Compound	Space group	Case	observed	Theory	Remark	Result
Ruddlesden-Popper-type Sr4Hf3O10	-	stress-free, space group P21/c, the ideal Ruddlesden-Popper cell's axes a ≤ b	-	r²SCAN+rVV10	the Ruddlesden-Popper cell can't hold tilts that may lower it	cell parameter a 4.079 Å; lattice constant b 4.079 Å; c-axis length 28.987 Å; volume per formula unit 241.19 Å³
Zr6CoAs2	P-62m	-	-	r2SCAN meta-GGA	-	a-axis lattice constant 7.508 Å; c-axis length 3.571 Å
α-hafnium	-	-	a = 3.195, c = 5.051 Å (α, hP2, 298 K)	RPBE	-	a-axis lattice constant 3.234 Å; c-axis length 5.113 Å
germanium telluride	R3m	polar rhombohedral structure	-	DFT (PBEsol)	-	a-axis lattice constant 4.164 Å; c-axis length 10.444 Å
polar Pca2₁ phase of ZrO2 with 18.8 cat.% Sc and compensating vacancies on 4.69% of O sites	-	stress-free, one quasi-random Zr26Sc6O61 cell	-	r2SCAN meta-GGA	not checked against measurements; a more distorted form of the stress-free polar phase is lower	unit-cell parameter a 5.225 Å; b 5.067 Å; unit-cell parameter c 5.121 Å
layered hexagonal (held flat) AlN with Lu on 16.7% of the cation sites	-	clamped to the wurtzite phase's (0001) plane at +3% biaxial strain, one quasi-random Al40Lu8N48 cell	-	r²SCAN+rVV10	not checked against measurements	unit-cell parameter a 3.303 Å; unit-cell parameter c 4.410 Å
zb-AlN:Mg,Ta with Mg on 33.3% and Ta on 16.7% of cation sites	-	stress-free, one quasi-random Al24Mg16Ta8N48 cell	-	DFT-LDA	not checked against measurements	unit-cell parameter a 4.522 Å
L12 PdCu3	Pm-3m	-	a = 3.65 Å (L1_2)	DFT (PBEsol)	-	a-axis lattice constant 3.6542 Å
Hf0.5Zr0.5O2 (Pca2₁) doped with Ti at 6.25% of the cation sublattice	-	(111) film at +2% biaxial strain, one quasi-random Hf15Zr15Ti2O64 cell	-	DFT (PBEsol)	not checked against measurements	unit-cell parameter a 5.295 Å; b 5.051 Å; unit-cell parameter c 5.070 Å
anatase TiO2	-	(001) film clamped to the lattice of SrVO3, space group I41/amd, the ideal anatase cell's axes a ≤ b	-	r²SCAN+rVV10	not checked against measurements	cell parameter a 3.818 Å; lattice constant b 3.818 Å; c-axis length 9.375 Å; volume per formula unit 34.17 Å³
perovskite SrTiO3 with 1 Sc and 1 Ta both substituting for Ti per 8 formula units	-	lowest arrangement found, stress-free, space group Cm, pseudocubic axes a ≤ b ≤ c	-	DFT-LDA	not checked against measurements; functionals give different space groups	cell parameter a 3.881 Å; lattice constant b 3.890 Å; c-axis length 3.890 Å; volume per formula unit 58.72 Å³; avg. ∠M–X–M (X = anion linking MX₆ octahedra) 167.6 degrees; maximum lattice angle deviation from 90° 0.3 degrees
layered hexagonal (held flat) AlN with B on 8.33% of the cation sites	-	clamped to the wurtzite phase's (0001) plane at +3% biaxial strain, one quasi-random Al44B4N48 cell	-	DFT (PBEsol)	not checked against measurements	unit-cell parameter a 3.162 Å; unit-cell parameter c 4.374 Å